[r2SCAN] SiO2 on Si0.75Ge0.25(110) strained to Si, Si dangling bond (backed by three Si, a centre of the Pb family) with added OH near the interface, 1.0 Å into the Si0.75Ge0.25 from interface 1 (remark: one site in one model; shallow levels aren't counted; a lower structure may be missing; its depth differs with its charge): stable charge state for EF from EV to EC in Si0.75Ge0.25 = 0.00 e
[r2SCAN] As on Si's site with added H near the interface of HfO2/SiO2 on Si0.75Ge0.25(001) strained to Si, 3.1 Å into the Si0.75Ge0.25 from interface 1, the upper (001) face of Si0.75Ge0.25 against SiO2 (remark: one site in one model; shallow levels aren't counted; the passivant doesn't stay bonded at the defect): stable charge state for EF from EV to EC in Si0.75Ge0.25 = 0.00 e